DFT results

Q: What does SevenNet-0 (machine-learned potential) give for tetragonal ordered Fe3Ge0.5Si0.5 (P4/mmm) (+1% (001) biaxial strain)?
A: The E_strained − E_unstrained is 1.009 meV per atom and the mean biaxial stress (tension positive) is 1.360 GPa.

Q: What does PET-OMAD-S (machine-learned potential) give for orthorhombic HfNbO4 (Pmmn) (+1.5% (001) biaxial strain)?
A: The E_strained − E_unstrained is 8.303 meV per atom and the mean biaxial stress (tension positive) is 8.250 GPa.

Task: estimate the PET-MAD-S 1.6 (machine-learned potential) result for rhombohedral PbSnSSe (R3m) (+0.8% (0001) biaxial strain).
Answer: E_strained − E_unstrained 0.686 meV per atom and mean biaxial stress (tension positive) 0.514 GPa

Q: What does GFN1-xTB (tight binding) give for a sheet of WMoS3Se (uniaxially strained in-plane by -1.6%, normal to a shortest lattice vector)?
A: The E_strained − E_unstrained is 2.393 meV per atom and the 2D uniaxial stress σ (positive in tension) is -1.596 N/m.